Calculated properties

According to PBEsol, neutral antisite cadmium on the thorium sublattice (Cd_Th) in ThCdNAs in R3̄m (32-atom supercell, referenced to the pure elements) has a formation energy of 7.02 eV.

At the HSE06 level, the neutral platinum vacancy (V_Pt) (site 2 of 3) in TaRh₆Pt₅ in Cmmm (36-atom supercell, referenced to the pure elements) (remark: doubtful: it includes the strain energy of another functional's geometry) shows a formation energy of 2.52 eV.

According to PBEsol, neutral antisite rhodium on the germanium sublattice (Rh_Ge) (site 1 of 2) in BaCaRh₂Ge₂ in P4mm (24-atom supercell, referenced to the pure elements) has a formation energy of 1.89 eV.

According to HSE06, a neutral Ca vacancy in Ca2Au8Sn in P-1 (33-atom cell, from the pure elements) (remark: doubtful: it includes the strain energy of another functional's geometry) has a formation energy of 2.83 eV.

According to r2SCAN+rVV10, a neutral Cr vacancy in Ti2CrCN2 in I4mm (30-atom cell, from the pure elements) (remark: not the ground state; doubtful: it includes the strain energy of another functional's geometry) has a formation energy of 2.08 eV.

At the HSE06 level, a neutral C interstitial in LaCoC in P42/mmc (24-atom cell, from the pure elements) (remark: doubtful: it includes the strain energy of another functional's geometry) shows a formation energy of 0.33 eV.

According to BEEF-vdW, a neutral Ge vacancy in La5Ge2Te in Fmmm (32-atom cell, from the pure elements) (remark: doubtful: it includes the strain energy of another functional's geometry) has a formation energy of 2.28 eV.

According to PBEsol, neutral antisite yttrium on the hafnium sublattice (Y_Hf) in Y₂HfN₃ in P3̄m1 (24-atom supercell, referenced to the pure elements) has a formation energy of 0.26 eV.

At the r2SCAN+SOC level, the neutral tellurium vacancy (V_Te) (site 1 of 6) in HfZrTiTe₆ in P3m1 (36-atom supercell, referenced to the pure elements) (remark: doubtful: it includes the strain energy of another functional's geometry) shows a formation energy of 3.03 eV.

According to optB88-vdW, the neutral strontium vacancy (V_Sr) in Sr₂LaSbO₆ in P2₁/c (40-atom supercell, referenced to the pure elements) (remark: doubtful: it includes the strain energy of another functional's geometry) has a formation energy of 9.17 eV.

At the r2SCAN level, the neutral gallium vacancy (V_Ga) (site 3 of 4) in Ga₉NAs₈ in P31m (36-atom supercell, referenced to the pure elements) (remark: doubtful) shows a formation energy of 3.45 eV.

At the r2SCAN level, the neutral strontium vacancy (V_Sr) in SrCo₂N₂ in I4/mcm (30-atom supercell, referenced to the pure elements) shows a formation energy of 3.83 eV.